Calculated properties

Calculations on tetragonal Se2Sr (space group I4/mmm) (at the lattice parameters of CaSe2) with DFT-LDA (remark: without LO-TO splitting) yield a highest phonon wavenumber at q = 0 (without LO–TO splitting) of 201 1/cm.

With r2SCAN meta-GGA, we obtain for Ti2TaNbAl12 (space group Pmmm) a N(E) within ~0.4 eV of E_F of 0.285 states/eV per atom.

Calculations on monoclinic Ag2Cu3InSn2 (space group Pm) (-1% axial strain in the [010] direction) with MACE-MPA-0 (machine-learned potential) yield a strain energy per atom of 0.248 meV per atom and a uniaxial stress (+ tensile, − compressive) of -0.415 GPa.

With GGA-PBEsol, we obtain for orthorhombic NbSi4Ti3 (space group Pmmm) a cell length a of 3.549 Å, a b-axis lattice constant of 4.312 Å, a c of 7.568 Å, a ρ of 5.002 g/cm³, an average distance from each atom to its closest neighbor of 2.585 Å and a minimum distance from Nb to its nearest neighbors of 2.622 Å.